First-principles data

Within PBE, CoNi3Si4 (space group R3) (-1.5% biaxial strain in the (0001) plane) is found to have a volume of 11 Å³ per atom.
L10 CuNi (space group #123) was studied in CHGNet 0.3.0 (machine-learned potential), where its lowest optical phonon at the zone centre (negative if imaginary) equals 152.9 cm⁻¹.